When SnSi$_{7}$ (space group P3m1, trigonal) is calculated with PET-OMAD-S (machine-learned potential), the shear modulus (Hill average) is 40.10 GPa, the Young's modulus (Hill average) is 103.0 GPa, the elastic constant C11 is 136.9 GPa, the elastic constant C12 is 54.71 GPa, the elastic constant C13 is 40.81 GPa and the elastic constant C33 is 168.7 GPa.

When antifluorite K$_{2}$S is calculated with PET-OMat-S (machine-learned potential), the mean lattice thermal conductivity at 300 K is 2.957 W/(m K) and the mean lattice thermal conductivity at 300 K with a single isotope of each element is 2.975 W/(m K).